Simulation summary

## Ag₂CuS₂ (No. 71)
r²SCAN results
spectral width of the indefinite-permittivity range: 0.37 eV
average interband ε₂ between 800 and 2500 nm: 2.9

## β-BiI (C2/m)
r²SCAN+rVV10 results
valence-band separation Ev1 − Ev2: 0.31 eV